A surface O atom (bonded to 2 Al, and to B of the adsorbate; 0.1 Å above the adsorbate-free surface's top heavy atom; one of 2 alike) beside the adsorbed product of the step O-H* + O-BCl2* → (O)2BCl* + HCl (earlier: BCl3 binds at O-H and loses Cl as HCl) on hydroxylated α-Al<sub>2</sub>O<sub>3</sub>(0001) surface with 15.3 bridging OH groups per nm² (at a coverage of 0.73/nm²) was studied in HSE06 ΔSCF on r²SCAN+rVV10 geometries (remark: its lab check passed, but had no case like this; the product may have lower forms), where its O 1s XPS peak position on a binding-energy scale zeroed at the adsorbate-free surface's vacuum level and calibrated with one measured line equals 535.43 eV and its O 1s binding energy shift relative to the substrate peak equals 1.28 eV.
Within PW6B95-D3(BJ)//ωB97X-D3(BJ), the gas-phase silylation Rh(acac)(cod) + Si2H6 → Rh(SiH3)(cod) + SiH3OC(CH3)(CHC(CH3)(O)) (acac: acetylacetonate, cod: 1,5-cyclooctadiene) (remark: not checked against measurements) is found to have a 298 K reaction enthalpy of 95.8 kJ mol⁻¹.
Within GGA-PBEsol, non-polar orthorhombic (Pbcn) HfO2 with Ni on 6.25% of the cation sites and compensating vacancies on 3.12% of the O sites (stress-free, one quasi-random Hf30Ni2O62 cell) (remark: not checked against measurements) is found to have a relative energy with respect to the ferroelectric Pca2_1 phase of 81.0 meV per formula unit.
A Ga atom (in C2H6Ga; bonded to 2 C, and to Ge of the surface) of reacted GaMe3 (split into C2H6Ga (on Ge) and CH3 (on Si)) on dimerized (100) surface of Si<sub>0.5</sub>Ge<sub>0.5</sub> with (2×1) periodicity and one hydrogen atom adsorbed on each dimer atom (at a coverage of 0.82/nm²) was studied in PBEsol ΔSCF on r²SCAN+rVV10 geometries (remark: not checked against measurements; one random arrangement of the alloy; other products may be lower), where its XPS shift ΔE<sub>B</sub> of Ga 2p3/2 relative to Ga with 3 C neighbours in trimethylgallium vapour equals -1.20 eV.
The band of the Si-C stretch of CH3 bonded to Si (mixed with the rock of CH3 bonded to Ru and Si; one mode per cell) at the reacting site before the step Cl* + SiMe3* → SiMe3Cl (earlier: SiMe3Cl dissociates at its bond to Cl) on bare Ru(0001) (1.0 nm² cell) was studied in GGA-PBEsol (remark: not checked against measurements), where its integrated IR absorption intensity per cell, polarised along the surface normal equals 1.9 km/mol.
One HCl molecule in porous organosilicate glass (SiCOH) with a CH3:Si ratio of 2:3 (Si<sub>27</sub>C<sub>18</sub>O<sub>45</sub>H<sub>54</sub> model) (at the migration bottleneck of one glass model, centred 3.03 Å from the nearest atom before gas insertion, tightest contact 2.36 Å from guest H to host H) was studied in r²SCAN+rVV10 (remark: not checked against measurements; the glass is a bond-switching model; the gas only turns or shifts at the saddle; the top is approximate, as no saddle converged), where its overall permeation barrier along the optimal minimum-energy path (MEP) through the glass, referenced to the isolated gas species equals -0.22 eV, its percolation barrier for diffusion through the glass, measured from the deepest site equals 0.20 eV and its change in the permeation barrier due to zero-point motion equals 0.02 eV.
Ga on Sn's site in free-standing monolayer SnS (puckered) was studied in HSE06 (remark: one charge is never the lowest in HSE06 (negative U); such values missed their lab check), where its trap level E<sub>t</sub> − E<sub>v</sub> (0/+) equals 1.34 eV, its trap depth E<sub>c</sub> − E<sub>t</sub> (0/+) equals 0.89 eV, its defect level ε(+1/0) with respect to the vacuum level equals -3.87 eV, its trap level E<sub>t</sub> − E<sub>v</sub> (-/0) equals 1.25 eV, its trap depth E<sub>c</sub> − E<sub>t</sub> (-/0) equals 0.98 eV and its defect level ε(0/-1) with respect to the vacuum level equals -3.96 eV.
an isolated pair of neutral Rh and Re atoms (lowest electronic state found, classical scattering by the repulsive part of the potential, by centre-of-mass energy) was studied in scalar-relativistic PBE0 (remark: not checked against measurements), where its diffusion cross section at 100 eV equals 4.79 Å², its diffusion cross section at 300 eV equals 3.28 Å², its diffusion cross section at 1000 eV equals 1.97 Å² and its diffusion cross section at 3000 eV equals 1.12 Å².
Within LAK ΔSCF on r²SCAN geometries, a Zn atom (with a share of the trapped electrons; neighbours O at 1.93 and 1.96 Å; nearest metal In at 2.60 Å; 1.67 Å from the defect) at an O vacancy (charge 0; the missing O was bonded to 1 In, 1 Ga and 1 Zn; nearest metals Zn at 1.7 Å, In at 1.7 Å, Ga at 2.8 Å, In at 3.1 Å and Ga at 3.3 Å) in amorphous InGaZnO4 of low density (5.24 g/cm³) (remark: not checked against measurements; a learned potential made the glass) is found to have a Zn 2p binding energy relative to the average for zinc in the defect-free film of 0.19 eV.
Within transition-state theory on r²SCAN+rVV10, RuO4 adsorbed on a full inhibitor layer of butylphosphonic acid (bound by BuPO3H2 → PC4H10O3* + ½ H2; 5.6 per nm²), less one molecule per cell, on bare TiN(100) surface (A = 1.78 nm² per cell) (remark: not checked against measurements; its electronic state is in doubt; the adsorbed precursor is ionized, so this holds only at about one per cell; with estimated vibrations) is found to have a k<sub>B</sub> T² d ln k<sub>des</sub>/dT for molecular desorption at 250 °C of 1.42 eV, a log10 of the pre-exponential for desorption of the adsorbed molecule without reaction, in s⁻¹, at 250 °C of 15.4, a log10 k<sub>des</sub> (k<sub>des</sub> in s⁻¹) for desorption of the intact molecule at 150 °C of -1.5, a log10 k<sub>des</sub> (k<sub>des</sub> in s⁻¹) for desorption of the intact molecule at 250 °C of 1.8 and a log10 k<sub>des</sub> (k<sub>des</sub> in s⁻¹) for desorption of the intact molecule at 350 °C of 3.9.
an adsorbed molybdenum cluster of 5 atoms on clean ZrN(100) (energetically preferred flat adsorption geometry) was studied in r²SCAN+rVV10, where its closest Mo···Mo contact within the cluster equals 2.37 Å, its d<sub>min</sub>(N_surf) equals 2.02 Å, its Q<sub>Bader</sub> of the cluster equals -0.44 e, its cluster-projected net spin moment, Hirshfeld scheme equals 2.8 μ_B and its energy to detach the cluster from the support with its shape held frozen (positive if bound) equals 12.09 eV.
Within HSE06, a substitutional Ge impurity at the Se site (GeSe) in zinc-blende SeZn [F-43m, No. 216] (atoms exchanged with reservoirs of the pure elements) (remark: not checked against measurements) is found to have a midgap formation energy of 4.18 eV, a preferred defect charge q with the electron chemical potential at mid-gap of 0.00 e, a formation energy at the VBM for charge state +2 of 2.87 eV, a formation energy at the VBM for charge state +1 of 3.48 eV, a formation energy at the VBM for charge state 0 of 4.18 eV and a formation energy at the VBM for charge state -1 of 5.61 eV.
Within transition-state theory on HSE06-D3(BJ)//r²SCAN+rVV10, the reaction SiCl4(g) → SiCl3* + Cl* (dissociative adsorption) at two neighbouring atoms of a step's edge (bare C and bare C) on otherwise H-covered 4H-SiC(0001) with bilayer steps (2.62 nm² cell) (remark: r2SCAN+rVV10 missed its lab check on barriers; a spin crossing wasn't calculated) is found to have a log rate (base 10, s⁻¹ per free site) with the gas at 1 Torr as the initial state, at 1100 °C of -2.6, a log rate (base 10, s⁻¹ per free site) with the gas at 1 Torr as the initial state, at 1350 °C of -1.9, a log rate (base 10, s⁻¹ per free site) with the gas at 1 Torr as the initial state, at 1600 °C of -1.4, a log10 of the rate constant in s⁻¹ from the adsorbed state at 1100 °C of 6.0, a log10 of the rate constant in s⁻¹ from the adsorbed state at 1350 °C of 6.8 and a log10 of the rate constant in s⁻¹ from the adsorbed state at 1600 °C of 7.4.
a shorted capacitor of polar (Pca21) Hf0.5Zr0.5O2 (001) between Mo(110) electrodes (8 cation planes thick, ordered alloy, bcc Mo strained to fit the film, abrupt single-domain model, polarization counted from cubic fluorite, with Al in place of all the outermost cations and 1/2 O removed for each outermost cation at its top interface, at the bottom electrode) was studied in r²SCAN+rVV10 (remark: this method missed its lab check; includes any change in the interface's bonding), where its n-type SBH difference between polarization states (away from minus toward the electrode) equals 0.08 eV, its switching-induced shift of the electron injection barrier, extrapolated to a thick film (P away from minus toward the electrode) equals 0.10 eV and its effective screening length of the metal–ferroelectric interface equals 0.008 Å.
Within rev-vdW-DF2, SiCl<sub>2</sub>SiCl<sub>3</sub> adsorbate on NbSi<sub>2</sub>(10-12), Si-terminated (remark: this method missed its lab check) is found to have a formation energy relative to HCl(g), SiH<sub>4</sub>(g) and H<sub>2</sub>(g) of -5.17 eV.
Within a collision-limit estimate on ωB97M(2)//PBE0-D3(BJ), the gas-phase reaction As(iBu)Cl2 → AsCl2 + iBu (remark: not checked against measurements) is found to have a common logarithm of an upper bound on the high-pressure-limit rate constant in s⁻¹ at 200 °C of -9.6, a common logarithm of an upper bound on the high-pressure-limit rate constant in s⁻¹ at 300 °C of -4.4 and a common logarithm of an upper bound on the high-pressure-limit rate constant in s⁻¹ at 400 °C of -0.8.